Computed values

TaNb2V2N5 (space group R3m) (at 4 GPa) was studied in PBE, where its volume equals 9.9 Å³/atom.

BC2N (space group Pmm2) was studied in MACE-MPA-0 (machine-learned potential), where its volume equals 6.0 Å³/atom.

Within EAM (force field), ordered W0.4Mo0.6 (space group C2/m, No. 12) (uniaxial strain ε = -1% along [001]) is found to have a volume of 15.8 Å³/atom.

ordered Cd0.5Zn0.5S (space group P3m1, No. 156) (uniaxial strain ε = -2.4% along [1-100]) was studied in PBE+D3(BJ), where its volume equals 22.3 Å³/atom.

Within r²SCAN, Ga2HfZrP4F2 (space group Imm2, No. 44) (P = 2 GPa) is found to have a volume of 18.7 Å³/atom.

RbFeCl3 (space group P63/mmc, No. 194) ((0001)-plane biaxial strain: -2%) was studied in r²SCAN, where its volume equals 25.0 Å³/atom.

Within PBEsol, SnGeSi2O8 (space group P2/m, No. 10) ((001)-plane biaxial strain: +1.5%) is found to have a volume of 9.4 Å³/atom.

Si3H (space group P-3m1, No. 164) ((0001)-plane biaxial strain: -1%) was studied in LDA, where its volume equals 17.0 Å³/atom.

Within PBE, MgHfHg6 (space group P-6m2) (-0.75% uniaxial strain along [0001]) is found to have a volume of 22.3 Å³/atom.

Zr2HgN2 (space group P4mm) was studied in PET-OMAD-S (machine-learned potential), where its volume equals 19.0 Å³/atom.

Within MACE-MPA-0 (machine-learned potential), Nb5O12 (space group C2, No. 5) ((100)-plane biaxial strain: +0.8%) (remark: doubtful: it relaxed to a cell whose proportions differ from the given one's by over 8%) is found to have a volume of 17.1 Å³/atom.

Within PBEsol, LuInO3 (space group R-3) is found to have a volume of 13.2 Å³/atom.

Within SevenNet-0 (machine-learned potential), HfW3Mo2N6 (space group P-3m1, No. 164) (P = 8 GPa) is found to have a volume of 10.3 Å³/atom.

Within PET-OMAD-S (machine-learned potential), Pb2HfNbO6 (space group P4/mmm, No. 123) ((110)-plane biaxial strain: +1.2%) is found to have a volume of 13.8 Å³/atom.

Within PBE, Cu3Au-type Pt3Ni is found to have a volume of 14.6 Å³/atom.

NbP (space group I41md, No. 109) ((001)-plane biaxial strain: -0.5%) was studied in PET-OMat-S (machine-learned potential), where its volume equals 16.1 Å³/atom.

Within PBEsol, Bi2RuTiO6 (space group P4/mmm, No. 123) is found to have a volume of 12.0 Å³/atom.

Within PBE, Ba2Ta2O7 (space group Imma, No. 74) ((010)-plane biaxial strain: +0.75%) is found to have a volume of 15.3 Å³/atom.

Within PET-MAD-S 1.6 (machine-learned potential), Ga6PAs5 (space group Cm, No. 8) is found to have a volume of 22.4 Å³/atom.

Within PBE, HoNiGe (space group Pnma, No. 62) is found to have a volume of 17.6 Å³/atom.

ZrTaN2 (space group P-6m2, No. 187) was studied in PBE, where its volume equals 11.3 Å³/atom.

Within r²SCAN, KNbSe3 (space group R3m) is found to have a volume of 27.7 Å³/atom.

Within PBE+U, Eu2Fe15Ga2B3 (space group R-3m) is found to have a volume of 12.9 Å³/atom.

Within PBEsol, Hf2ZrC2N (space group P-3m1, No. 164) is found to have a volume of 12.1 Å³/atom.